DFT results

Within a dielectric-dependent hybrid+SOC, the junction between NaNb₀.₅Ta₀.₅O₃ and KNb₀.₅Ta₀.₅O₃, (001) orientation, at the in-plane lattice constant of SrTiO₃ is found to have a hole barrier from the first layer into the second of -0.0827 eV, a computed first layer's gap of 3.91 eV and a computed second layer's gap of 3.38 eV.

the junction between LaScO₃ and SrSnO₃, (001) orientation, at the in-plane lattice constant of LaScO₃ was studied in a dielectric-dependent hybrid+SOC, where its hole barrier from the first layer into the second equals 0.590 eV, its computed first layer's gap equals 6.17 eV and its computed second layer's gap equals 4.25 eV.

Ge0.875Sn0.125/Ge0.90625Sn0.09375 on Ge0.96875Sn0.03125(001) was studied in HSE06+SOC, where its hole barrier from the first layer into the second equals 0.0525 eV and its computed second layer's gap equals 0.431 eV.

Within a dielectric-dependent hybrid+SOC, the junction between LaScO₃ and BaTiO₃, (001) orientation, at the in-plane lattice constant of CaSnO₃ is found to have a hole barrier from the first layer into the second of -0.204 eV, a computed first layer's gap of 6.21 eV and a computed second layer's gap of 3.20 eV.

Within HSE06+SOC, the junction between Ga0.8125Al0.1875N and In0.125Al0.5Ga0.375N, (10−10) orientation, at the in-plane lattice constant of Ga0.8125Al0.1875N (remark: this method failed a lab check: barrier for holes) is found to have a hole barrier from the first layer into the second of 0.00472 eV.

β-Al0.25In0.25Ga1.5O3/β-Al0.75In0.5Ga0.75O3 on β-Al0.25In0.25Ga1.5O3(−201) was studied in a dielectric-dependent hybrid+SOC (remark: this method failed a lab check: barrier for holes), where its hole barrier from the first layer into the second equals -0.131 eV.

the junction between PbTiO3 and Na0.5K0.5TaO3, (001) orientation, at the in-plane lattice constant of Na0.5K0.5TaO3 was studied in a dielectric-dependent hybrid+SOC, where its hole barrier from the first layer into the second equals 1.23 eV, its computed first layer's gap equals 2.47 eV and its computed second layer's gap equals 3.95 eV.

BaSnO3/LaSc0.25Y0.75O3 on LaSc0.25Y0.75O3(001) was studied in a dielectric-dependent hybrid+SOC, where its hole barrier from the first layer into the second equals -0.330 eV, its computed first layer's gap equals 2.68 eV and its computed second layer's gap equals 6.61 eV.

the junction between β-In₀.₅Al₁.₅O₃ and β-AlGa₀.₅In₀.₅O₃, (010) orientation, at the in-plane lattice constant of β-Ga₂O₃ was studied in a dielectric-dependent hybrid+SOC (remark: this method failed a lab check: barrier for holes), where its hole barrier from the first layer into the second equals -0.175 eV.

Within a dielectric-dependent hybrid+SOC, the junction between β-Ga₂O₃ and β-Ga₀.₇₅Al₁.₂₅O₃, (010) orientation, at the in-plane lattice constant of β-Ga₂O₃ (remark: this method failed a lab check: barrier for holes) is found to have a hole barrier from the first layer into the second of 0.0565 eV.

Within a dielectric-dependent hybrid+SOC, the junction between β-Al₀.₂₅In₀.₅Ga₁.₂₅O₃ and β-Ga₂O₃, (010) orientation, at the in-plane lattice constant of β-Ga₂O₃ (remark: this method failed a lab check: barrier for holes) is found to have a hole barrier from the first layer into the second of 0.153 eV.

Within HSE06+SOC, the junction between Zn₀.₃₇₅Cd₀.₆₂₅S₀.₀₆₂₅Se₀.₉₃₇₅ and AlSb₀.₅As₀.₅, (110) orientation, at the in-plane lattice constant of ZnS₀.₂₅Te₀.₇₅ is found to have a hole barrier from the first layer into the second of -0.994 eV, a computed first layer's gap of 1.66 eV and a computed second layer's gap of 1.56 eV.

Within a dielectric-dependent hybrid+SOC, the junction between BaTi₀.₂₅Zr₀.₇₅O₃ and KTaO₃, (001) orientation, at the in-plane lattice constant of PbSnO₃ is found to have a hole barrier from the first layer into the second of -0.413 eV, a computed first layer's gap of 4.38 eV and a computed second layer's gap of 3.60 eV.

the junction between β-AlGa₀.₇₅In₀.₂₅O₃ and β-Ga₁.₂₅Al₀.₇₅O₃, (010) orientation, at the in-plane lattice constant of β-Ga₂O₃ was studied in a dielectric-dependent hybrid+SOC (remark: this method failed a lab check: barrier for holes), where its hole barrier from the first layer into the second equals -0.0932 eV.

Within HSE06+SOC, the junction between Ge and Ga0.4375Al0.5625As, (110) orientation, at the in-plane lattice constant of Ga0.4375Al0.5625As is found to have a hole barrier from the first layer into the second of 0.961 eV, a computed first layer's gap of 0.689 eV and a computed second layer's gap of 1.96 eV.

the junction between Ge and GaAs₀.₀₆₂₅P₀.₈₁₂₅Sb₀.₁₂₅, (110) orientation, at the in-plane lattice constant of GaAs was studied in HSE06+SOC, where its hole barrier from the first layer into the second equals 0.640 eV, its computed first layer's gap equals 0.711 eV and its computed second layer's gap equals 1.58 eV.

Within HSE06+SOC, the junction between Ga₀.₈₇₅Al₀.₁₂₅N and Ga₀.₁₂₅Al₀.₈₇₅N, (0001) orientation, at the in-plane lattice constant of Al₀.₁₈₇₅Ga₀.₈₁₂₅N (remark: this method failed a lab check: barrier for holes) is found to have a hole barrier from the first layer into the second of 0.425 eV.

Al0.0625Ga0.9375N/AlN on AlN(0001) was studied in HSE06+SOC (remark: this method failed a lab check: barrier for holes), where its hole barrier from the first layer into the second equals 0.838 eV.

the junction between SrHf0.75Zr0.25O3 and PbTi0.75Hf0.25O3, (001) orientation, at the in-plane lattice constant of PbTi0.75Hf0.25O3 was studied in a dielectric-dependent hybrid+SOC, where its hole barrier from the first layer into the second equals -1.38 eV, its computed first layer's gap equals 6.16 eV and its computed second layer's gap equals 2.51 eV.

the junction between β-Ga₁.₇₅Al₀.₂₅O₃ and β-Ga₁.₂₅Al₀.₇₅O₃, (−201) orientation, at the in-plane lattice constant of β-Ga₂O₃ was studied in a dielectric-dependent hybrid+SOC (remark: this method failed a lab check: barrier for holes), where its hole barrier from the first layer into the second equals 0.0825 eV.

the junction between LaScO₃ and SrZrO₃, (001) orientation, at the in-plane lattice constant of LaScO₃ was studied in a dielectric-dependent hybrid+SOC, where its hole barrier from the first layer into the second equals 0.536 eV, its computed first layer's gap equals 6.17 eV and its computed second layer's gap equals 5.90 eV.

Si/Si0.875Sn0.125 on Si0.875Sn0.125(001) was studied in HSE06+SOC, where its hole barrier from the first layer into the second equals -0.162 eV, its computed first layer's gap equals 0.708 eV and its computed second layer's gap equals 0.829 eV.

Within a dielectric-dependent hybrid+SOC, the junction between BaTiO₃ and LaSc₀.₅Al₀.₅O₃, (001) orientation, at the in-plane lattice constant of BaTiO₃ is found to have a hole barrier from the first layer into the second of 0.312 eV, a computed first layer's gap of 3.19 eV and a computed second layer's gap of 6.23 eV.

Within a dielectric-dependent hybrid+SOC, the junction between Pb0.5Ca0.5HfO3 and BaSnO3, (001) orientation, at the in-plane lattice constant of Pb0.5Ca0.5HfO3 is found to have a hole barrier from the first layer into the second of 1.62 eV, a computed first layer's gap of 4.39 eV and a computed second layer's gap of 3.45 eV.